First-principles data

Task: estimate the EAM (force field) result for AgAuPt2 (space group P2/m, no. 10) (ε_biax = +0.75% in the (001) plane).
Answer: elastic strain energy 1.396 meV atom⁻¹ and half-trace of the in-plane stress tensor (compression negative) 1.882 GPa

Task: estimate the PET-OMAD-S+D3(BJ) (machine-learned potential) result for Hg6S2SeTe3 (space group P31m, no. 157) (-2.25% biaxial strain in (10-10), no Poisson relaxation).
Answer: elastic strain energy 8.271 meV atom⁻¹ and half-trace of the in-plane stress tensor (compression negative) -1.895 GPa